When PdPt₃Se₈ (R3̄) is calculated with r2SCAN meta-GGA, the density of states within about 0.4 eV of the Fermi level is 0.609 states/eV per atom.
We ran rev-vdW-DF2 on NiGa₂S₄ (C2/m) (-4.5% (001) biaxial strain) and found that its density of states within about 0.4 eV of the Fermi level is 0.290 states/eV per atom, its largest spin moment on one atom is 0.866 μB, its energy relative to the unstrained cell is 38.17 meV/atom and its mean in-plane stress, positive in tension is -7.325 GPa.
When Co4IrPtNi2Al8 (Fmm2) is calculated with r2SCAN meta-GGA, the density of states within about 0.4 eV of the Fermi level is 0.299 states/eV per atom, the spin polarisation near the Fermi level is 19.60 % and the largest spin moment on one atom is 0.964 μB.
When ordered TiTa₀.₅Nb₂.₅ (P4₂/mmc) (in the Ti₂TaMo₅ lattice) is calculated with r2SCAN meta-GGA, the density of states within about 0.4 eV of the Fermi level is 1.354 states/eV per atom.
When In5CuSe6S2 (R3m) (on the lattice of Sc5CuSe6S2) is calculated with BLYP, the density of states within about 0.4 eV of the Fermi level is 0.249 states/eV per atom.
We ran HSE06 hybrid DFT on Hf3Ru2Ni (I4/mmm) (I4/mmm order with 56% unlike pairs) and found that its density of states within about 0.4 eV of the Fermi level is 0.429 states/eV per atom.
When Ti₃Pd₁₃ (P6̄m2) is calculated with GGA-PBEsol, the density of states within about 0.4 eV of the Fermi level is 0.781 states/eV per atom.
We ran WC on Ni₂AgCu₆Sn₃ (Imm2) (under an applied pressure of 20 GPa) and found that its density of states within about 0.4 eV of the Fermi level is 0.360 states/eV per atom.
When Pb₂NbIrO₆ (P4/mmm) (P4/mmm site ordering, fraction of unlike pairs = 33%) is calculated with r2SCAN meta-GGA, the density of states within about 0.4 eV of the Fermi level is 0.198 states/eV per atom and the energy relative to the Fm-3m order is 57.22 meV/atom.
When In6S2Te7 (C2/m) is calculated with SG4, the density of states within about 0.4 eV of the Fermi level is 0.383 states/eV per atom.
We ran mBEEF on NbW₂O₆ (P4₂/mnm) and found that its density of states within about 0.4 eV of the Fermi level is 0.428 states/eV per atom.
When Ga6AsBi5 (R3) is calculated with MS0, the density of states within about 0.4 eV of the Fermi level is 0.100 states/eV per atom.
We ran HSE06 hybrid DFT on Co₅B₂ (C2/c) and found that its density of states within about 0.4 eV of the Fermi level is 0.236 states/eV per atom, its spin polarisation near the Fermi level is -21.69 % and its largest spin moment on one atom is 1.931 μB.
When Hf₃O₅ (C2/c) is calculated with r2SCAN-L (remark: doubtful: the average over energy may be far from the value at the Fermi level itself, and can even change the other way), the density of states within about 0.4 eV of the Fermi level is 0.234 states/eV per atom.
When FePt₃Ni₂ (P1) (P1 ordering) is calculated with GGA-PBEsol, the density of states within about 0.4 eV of the Fermi level is 1.062 states/eV per atom, the spin polarisation near the Fermi level is -37.27 %, the largest spin moment on one atom is 3.054 μB and the energy relative to the C2/m order is -10.06 meV/atom.
We ran r2SCAN meta-GGA on Ti₅Ga₆ (Cmmm) and found that its density of states within about 0.4 eV of the Fermi level is 0.624 states/eV per atom.